1. C6H6 adsorbed on Ru(0001): rev-vdW-DF2 d_min(C–Ru), adsorbate C to surface Ru 2.15 angstrom, carbon–carbon bond length in the adsorbate 1.44 angstrom